Calculated properties

Rb2ThB6O12(10-11) surface (R-3); r²SCAN+rVV10; surface energy γ: 0.41 J/m2